HSE06@PBE predicts that zinc-blende MgO has a calculated E_g^dir of 5.405 eV. When MgO (magnesia, Fm-3m) is measured, the band gap is 7.8 eV.

GGA-PBEsol gives Ta1 W7 [P4̄m2, #115] a density of states within about 0.4 eV of the Fermi energy of 0.472 states/eV per atom.

PBE+D3 gives a 2D form of N2 Pb1 Si1 [P3m1, #156] (2-layer) (remark: doubtful) a WF of 5.8 eV.

rev-vdW-DF2 predicts that Ag2 Cr3 S2 Se4 Te1 [P3, #143] (remark: doubtful: it includes the strain energy of another functional's geometry) has a formation enthalpy of -0.3 eV atom⁻¹.

r²SCAN gives Fe1 Ni4 Pd2 Pt1 [P4mm, #99] an a of 3.723 Å and a c of 7.240 Å.

GGA-PBE predicts that the (11-20) surface of EuGe2 [P6/mmm] (8.8 Å film) has a WF of 3.6 eV.

PW91 gives In5 Ta3 [Im3̄m, #229] (remark: doubtful: it includes the strain energy of another functional's geometry) a formation enthalpy of 0.5 eV atom⁻¹.

LDA gives a Cu1 Zn1(112̄0) slab [R3̄m, #166] (7.8 Å slab) a density of states within about 0.2 eV of the Fermi energy of 0.283 states/eV per atom.